Simulation summary

With GGA-PBEsol, we obtain for boundary diffusion of Ta in hcp Ru along the (11-22)[1-100] symmetric tilt boundary (remark: the same calculation in r2SCAN missed its lab check) a segregation energy from its most stable site in bulk Ru (negative if bound) of -0.37 eV.